Calculated properties

DFT (r2SCAN) predicts that ReZrSi (P-62m, No. 189) (relaxed using the r2SCAN functional) has a Sharvin conductance per unit area through the (0001) plane of 0.279 ×10¹⁵ S/m², a Sharvin conductance per unit area through the (10-10) plane of 0.132 ×10¹⁵ S/m², a Sharvin conductance per unit area through the (11-20) plane of 0.139 ×10¹⁵ S/m² and a Sharvin conductance per unit area through the (10-11) plane of 0.262 ×10¹⁵ S/m².
RPBE gives tetragonal YC2 (remark: not checked against measurements) a Sharvin conductance per unit area through the (001) plane of 0.813 ×10¹⁵ S/m², a Sharvin conductance per unit area through the (100) plane of 0.651 ×10¹⁵ S/m², a Sharvin conductance per unit area through the (110) plane of 0.601 ×10¹⁵ S/m², a Sharvin conductance per unit area through the (101) plane of 0.702 ×10¹⁵ S/m², a Sharvin conductance per unit area through the (111) plane of 0.642 ×10¹⁵ S/m² and an orientation-averaged ballistic conductance per unit area of 0.698 ×10¹⁵ S/m².
r2SCAN + SOC gives B19 IrW (remark: not checked against measurements) a Sharvin conductance per unit area through the (111) plane of 0.939 ×10¹⁵ S/m² and an orientation-averaged ballistic conductance per unit area of 0.886 ×10¹⁵ S/m².
hybrid DFT (HSE06) gives Rh6MgP4 (P-6m2, No. 187) (relaxed using the r2SCAN functional) a Sharvin conductance per unit area through the (0001) plane of 0.274 ×10¹⁵ S/m², a Sharvin conductance per unit area through the (10-10) plane of 0.270 ×10¹⁵ S/m², a Sharvin conductance per unit area through the (11-20) plane of 0.274 ×10¹⁵ S/m² and a Sharvin conductance per unit area through the (10-11) plane of 0.284 ×10¹⁵ S/m².
DFT-PBEsol gives TaInS2 (P63/mmc, No. 194) (relaxed using the r2SCAN functional) (remark: without dispersion, so weakly bound layers or chains may lie too far apart) a Sharvin conductance per unit area through the (0001) plane of 0.216 ×10¹⁵ S/m², a Sharvin conductance per unit area through the (10-10) plane of 0.353 ×10¹⁵ S/m², a Sharvin conductance per unit area through the (11-20) plane of 0.349 ×10¹⁵ S/m² and a Sharvin conductance per unit area through the (10-11) plane of 0.357 ×10¹⁵ S/m².
DFT-PBEsol gives In5Y3 (Cmcm, No. 63) (crystal structure from r2SCAN, cell edges b, a, c in order of increasing length) a Sharvin conductance per unit area through the (001) plane of 0.341 ×10¹⁵ S/m², a Sharvin conductance per unit area through the (100) plane of 0.350 ×10¹⁵ S/m², a Sharvin conductance per unit area through the (010) plane of 0.265 ×10¹⁵ S/m², a Sharvin conductance per unit area through the (110) plane of 0.305 ×10¹⁵ S/m², a Sharvin conductance per unit area through the (101) plane of 0.336 ×10¹⁵ S/m² and a Sharvin conductance per unit area through the (011) plane of 0.306 ×10¹⁵ S/m².
DFT (r2SCAN) gives PbAgY (P-62m, No. 189) (relaxed using the r2SCAN functional) a Sharvin conductance per unit area through the (0001) plane of 0.0886 ×10¹⁵ S/m², a Sharvin conductance per unit area through the (10-10) plane of 0.0513 ×10¹⁵ S/m², a Sharvin conductance per unit area through the (11-20) plane of 0.0509 ×10¹⁵ S/m² and a Sharvin conductance per unit area through the (10-11) plane of 0.0820 ×10¹⁵ S/m².
LAK predicts that ZnRhLa (Pnma, No. 62) (crystal structure from r2SCAN, cell edges b, a, c in order of increasing length) has a Sharvin conductance per unit area through the (111) plane of 0.374 ×10¹⁵ S/m².